Task: estimate the scalar-relativistic LDA result for an isolated pair of neutral Se atoms (lowest electronic state found, head-on collision, by centre-of-mass energy) (remark: not checked against measurements).
Answer: distance of closest approach at 1 eV 1.673 Å, distance of closest approach at 3 eV 1.623 Å, distance of closest approach at 10 eV 1.501 Å, distance of closest approach at 30 eV 1.319 Å, distance of closest approach at 100 eV 1.059 Å and distance of closest approach at 300 eV 0.821 Å

Q: What does r²SCAN+rVV10 give for ZrO₂ (Pca2₁) doped with Ti at 12.5% of the cation sublattice (zero stress, single Zr₂₈Ti₄O₆₄ SQS, single domain, axis 1 ∥ long axis, axis 3 ∥ P (fluorite reference)) (remark: not checked against measurements; uncertain, as one strain is very soft)?
A: The piezoelectric strain constant d33 is -5.5 pm/V, the piezoelectric strain constant d31 is -16.0 pm/V, the piezoelectric strain constant d32 is -4.6 pm/V, the piezoelectric strain constant d15 is -8.0 pm/V and the piezoelectric strain constant d24 is 7.4 pm/V.

Q: What does r²SCAN give for molecular O₂ at an interstitial site in a-In-Zn-O (In:Zn atomic ratio 5:1) (charge -2, as a peroxide ion, with O bonded to In at 2.30 Å, In at 2.34 Å, and O bonded to In at 2.21 Å, In at 2.23 Å, In at 2.52 Å) (remark: a learned potential made the glass)?
A: The bond length d(O-O) is 1.479 Å, the highest harmonic LVM wavenumber of the defect in a rigid host is 863 cm^-1 and the avg. Bader charge per atom of that O is -0.71 e.

Task: estimate the LDA result for wurtzite AlN with Lu on 33.3% of the cation sites ((0001) film at -2% biaxial strain, one quasi-random Al32Lu16N48 cell, uniform polarization reversal through the layered hexagonal structure) (remark: the same calculation in r2SCAN+rVV10 missed its lab check; real films switch at far lower fields).
Answer: intrinsic coercive field from the maximum slope of the switching path, forward 35.1 MV/cm and intrinsic Ec from the steepest slope of the path (backward) 35.2 MV/cm